Calculated properties

Within r2SCAN+rVV10, Co1 Mn1 Si1 (space group Pnma, no. 62) is found to have a theoretical E_gap of 0.0 eV.
Within DFT-PBEsol, Sc5InN6 (space group P2/m) is found to have an a-axis length of 5.508 Å, a lattice constant b of 3.185 Å and a lattice constant c of 7.778 Å.
Within DFT-HSE06, a (111)-oriented surface of diamond (C) (12.3 Å thick hydrogen-passivated film) is found to have a theoretical smallest valence-to-conduction band gap at the same k-point of 3.308 eV. In experiments on bulk C (diamond, Fd-3m), the smallest direct gap is 7.12 eV (natural diamond, onset of direct absorption, optical absorption).
Within DFT-PBE, a (10-10)-oriented surface of S1 Se2 Zn3 (space group P6_3mc, no. 186) (film thickness 3.4 Å) is found to have a mean nearest-neighbour distance of 2.339 Å, a slab thickness between the outermost nuclei of 2.035 Å and a shortest nearest-neighbor distance of 2.268 Å.
A (11-20)-oriented surface of C2 Si1 Ti1 (space group P6_3mc, no. 186) (film thickness 6.4 Å) was studied in DFT-PBE, where its surface energy equals 1.8 J/m2.
ordered Na0.5Li0.5Nb2O5 (space group C2/m, no. 12) was studied in DFT-PBEsol, where its formation enthalpy equals -2.5 eV atom⁻¹.
Within PBE+D3(BJ), Bi1 Sb1 Se1 Te2 (space group R3m, no. 160) is found to have an a-axis length of 4.243 Å and a lattice constant c of 29.50 Å.
Within r2SCAN+rVV10, a (001)-oriented surface of Co1 P1 W1 (space group Pnma, no. 62) (film thickness 6.7 Å) is found to have an electron work function of 4.3 eV.
A neutral F_i center in Ga1 N1 (N-rich chemical potentials, 36 atoms per supercell, biaxial ε∥ = +1% in (0001)) was studied in DFT-PBEsol, where its E_form equals 1.1 eV.
Within vdW-DF-C09, a (11-20)-oriented surface of Fe1 Mn1 Ni1 (space group P3m1, no. 156) (film thickness 4.9 Å) (remark: doubtful) is found to have a DOS near EF (about ±0.2 eV) of 1.723 states/eV per atom.
Cs2RbF3 (space group Fmmm) (under -1.2% of biaxial strain in the (110) plane ({100} on the underlying cubic axes)) was studied in PBE0@PBE, where its theoretical largest gap near EF equals 8.009 eV and its theoretical E_LUMO − E_HOMO equals 8.009 eV.
A neutral In_i center in Br6 Cs2 In1 Li1 (space group Fm-3m, no. 225) (30 atoms per supercell, pure elements as reference) was studied in DFT-PBE, where its E_form equals 0.9 eV.